At the r2SCAN ΔSCF on HSE06 geometries level, a Si atom (bonded to 3 O at 1.64 to 1.66 Å and 1 Si at 2.51 Å; 1.3 Å from the defect's centre; 3.7 Å into the amorphous SiO2 from the interface) at an O vacancy (charge 0; 4.5 Å into the amorphous SiO2 from the interface) in a stack of SiO2 on Si0.75Ge0.25(001) strained to Si (remark: atoms' shifts narrowly missed their lab check; one small model of the interface; the alloy is an ordered stand-in; the frozen core made Si's shifts 12% too large in test molecules; includes this model's interface dipole) shows a Si 2p XPS chemical shift relative to the average binding energy inside defect-free Si$_{0.75}$Ge$_{0.25}$ of 3.95 eV.
At the LDA on rescaled PBEsol geometries level, the step running along the [1$\bar{1}$1] direction on the (110) facet of nickel monoaluminide (NiAl) (space group No. 221) (unreconstructed, monatomic step, from vicinal (4 3 $\bar{1}$), terrace width 8.2 Å) (remark: the same calculation in r2SCAN+rVV10 missed its lab check) shows a step energy per repeat unit along the edge of 708 meV and a formation energy per unit length of step edge of 144.1 meV/Å.
According to PBEsol on HSE06 geometries, O on P's site in zinc-blende InP (space group F-43m) (charge 0, spin 1/2, about Td symmetry, nucleus: P with 4 In at 2.56 Å, 7.23 Å from the atom with the most spin, mean of 12 alike, the lower in isotropic coupling's size of 2 such) (remark: the isotropic part lacks core polarization; in a test radical the isotropic part was over 25% off the all-electron value) has a ³¹P isotropic hyperfine interaction a$_{iso}$ of 3.28 MHz and a dipolar ³¹P hyperfine coupling T (A∥ = A$_{iso}$ + 2T) of 0.34 MHz.
According to RPBE//rev-vdW-DF2, cleavage of bromine from surface-bound MoBr$_{2}$, with MoBr and Br both staying adsorbed, on tetragonal MoSi$_{2}$(112) terminated by silicon has an E$_{a}$ from the adsorbed reactant of 0.52 eV.